DFT results

Crystal; Case; Method; Remark; Ionization potential [eV]
GeS; sheet; HSE06; -; 4.80
CdS; freestanding sheet; WC; -; 5.23
ordered W0.5Mo0.5Se2; freestanding sheet, +2% in-plane biaxial strain; PBEsol; -; 5.34
AlOCl; sheet; AM05; -; 7.52
SnSSe; freestanding sheet; LDA; doubtful; 6.18
GaTe; freestanding sheet; HSE06@PBE; -; 5.64
ordered Hf0.5Zr0.5Se2; freestanding sheet; LDA; -; 5.61
ordered GeS0.5Se0.5; freestanding sheet, uniaxial strain of +2% parallel to the shortest primitive vector; HSE06; -; 4.70
TiSnS4; freestanding sheet, +2% in-plane biaxial strain; PW91; -; 6.62
WSTe; freestanding sheet, -0.5% in-plane biaxial strain; PBE0@PBE; doubtful; 4.93
HfTiSe4; sheet, +2.25% biaxial strain in its plane; PW91; -; 5.58
GeBiSbTe4; sheet, +2% uniaxial strain in its plane, at right angles to a shortest lattice vector, other dimensions held; HSE06; doubtful; 5.56
PtSe2; freestanding sheet; HSE06; -; 6.19
In2TaNbP4I4; freestanding sheet; PBE; doubtful; 5.50
ZrSnS4; freestanding sheet; r²SCAN; -; 6.86
FeCl3; freestanding sheet; revPBE; not the ground state; 7.16